gaseous IrH3⁺, doublet, cation of: iridium trihydride | ωB97X-D3(BJ) | zero-point energy correction: 0.591 eV
amorphous oxide with a metal composition of In:Ga:Zn = 1:4:1, Ga atom (neighbours O at 1.82, 1.86, 1.88 and 1.88 Å; nearest metal Ga at 2.82 Å; 4.3 Å from the defect) at an O vacancy (charge +1; the missing O was bonded to 1 In and 3 Ga; nearest metals Ga at 1.8 Å, Ga at 2.1 Å, Ga at 2.5 Å, In at 2.5 Å and Ga at 3.2 Å) | r2SCAN (remark: a learned potential made the glass; this form is never the stable one in HSE06) | s-projected atomic spin population (PAW sphere): 0.001 electrons | p component of the local spin magnetization in the PAW sphere: 0.001 electrons | spin-up minus spin-down d occupation in the atom's PAW sphere: 0.001 electrons
the gas-phase reaction HfF3Cl → HfF2Cl + F | ωB97M-V//PBE0-D3(BJ) (remark: not checked against measurements) | BDE at 298 K: 663.3 kJ/mol | Gibbs free energy of reaction at 298 K and 1 bar: 620 kJ/mol | Gibbs free energy of reaction at 500 K and 1 bar: 591 kJ/mol | Gibbs free energy of reaction at 700 K and 1 bar: 562 kJ/mol
CHF3 adsorbed on TiN(111), with a full layer of NH in the places of the next N, coverage 1.08 per nm², intact | r²SCAN+rVV10 (remark: not checked against measurements; an idealized termination) | adsorption energy (negative if bound): -0.32 eV